Calculated properties

r2SCAN shifted to the HSE06 gap run on K2Zn2(SO4)3 langbeinite finished: photon energy at which the direct absorption coefficient reaches 10 μm⁻¹ = 8.49 eV, absorption coefficient at 589 nm from direct transitions = 0.00 per μm, ideal solar cell efficiency for a 0.5 μm thick absorber with direct absorption only = 0.0 %
r2SCAN shifted to the HSE06 gap run on Cs2RbYF6 (space group Fm-3m) finished: photon energy at which the direct absorption coefficient reaches 10 μm⁻¹ = 9.59 eV, absorption coefficient at 589 nm from direct transitions = 0.00 per μm, ideal solar cell efficiency for a 0.5 μm thick absorber with direct absorption only = 0.0 %